When an ordered monolayer of the carboxylic acid C9H18O2 (R-COOH → RCOO* + H*, R = octyl, H* on a surface anion) on clean monoclinic HfO2(001) (1-molecule cell, 3.79 molecules/nm²) is calculated with rev-vdW-DF2 (remark: includes a rearrangement of the surface), the number of gauche bonds in the tails is 0 per cell, the mean number of bonds to the surface is 3 per molecule and the mean bond length from the molecule's O to the surface's Hf is 2.34 Å.

When an ordered monolayer of the amine C8H19N (R-NH2 → RNH2*, R = octyl) on bare Cu(111) surface (2-molecule cell, 5.21 molecules/nm²) is calculated with rev-vdW-DF2 (remark: not every molecule is bonded to the surface), the number of gauche bonds in the tails is 0 per cell, the mean number of bonds to the surface is 0.5 per molecule and the bond length from the molecule's N to the surface's Cu is 2.14 Å.

When an ordered monolayer of the thiol C11H22S (R-SH → RS* + ½ H2, R = undec-10-enyl) on bare Ru(0001) (5.29 molecules per nm², 1 per cell) is calculated with rev-vdW-DF2, the number of gauche bonds in the tails is 0 per cell, the mean number of bonds to the surface is 3 per molecule and the mean bond length from the molecule's S to the surface's Ru is 2.34 Å.

We ran rev-vdW-DF2 on an ordered monolayer of the thiol C11H24S (R-SH → RS* + ½ H2, R = undecyl) on bare Ag(111) surface (1-molecule cell, 4.63 molecules/nm²) (remark: without the metal adatoms that real thiolates bind) and found that its number of gauche bonds in the tails is 0 per cell, its mean number of bonds to the surface is 2 per molecule and its mean bond length from the molecule's S to the surface's Ag is 2.53 Å.

We ran rev-vdW-DF2 on an ordered monolayer of the phosphonic acid C10H6F17O3P (R-PO(OH)2 → RPO3H* + H*, R = 1H,1H,2H,2H-perfluorodecyl, H* on a surface anion) on clean alpha-Al2O3 (0001) (2-molecule cell, 2.04 molecules/nm²) (remark: protons moved, so the layer isn't quite the equation's product; includes a rearrangement of the surface) and found that its number of gauche bonds in the tails is 0 per cell, its mean number of bonds to the surface is 3 per molecule and its mean bond length from the molecule's O to the surface's Al is 1.84 Å.

We ran rev-vdW-DF2 on an ordered monolayer of the phosphonic acid C10H6F17O3P (R-PO(OH)2 → RPO3* + H2, R = 1H,1H,2H,2H-perfluorodecyl) on bare W(110) surface (1-molecule cell, 3.54 molecules/nm²) and found that its number of gauche bonds in the tails is 0 per cell, its mean number of bonds to the surface is 3 per molecule and its mean bond length from the molecule's O to the surface's W is 2.07 Å.

We ran rev-vdW-DF2 on an ordered monolayer of the carboxylic acid C7H5F9O2 (R-COOH → RCOO* + H*, R = 1H,1H,2H,2H-perfluorohexyl, H* on a surface anion) on unmodified Cu2O (111) surface (2-molecule cell, 2.15 molecules/nm²) (remark: a non-stoichiometric surface may be more stable; protons moved, so the layer isn't quite the equation's product; includes a rearrangement of the surface) and found that its number of gauche bonds in the tails is 0 per cell, its mean number of bonds to the surface is 1 per molecule and its mean bond length from the molecule's O to the surface's Cu is 1.85 Å.

We ran rev-vdW-DF2 on an ordered monolayer of the thiol C12H26S (R-SH → RS* + ½ H2, R = dodecyl) on unmodified TiN (100) surface (1-molecule cell, 3.74 molecules/nm²) and found that its number of gauche bonds in the tails is 0 per cell, its mean number of bonds to the surface is 2 per molecule and its mean bond length from the molecule's S to the surface's Ti is 2.63 Å.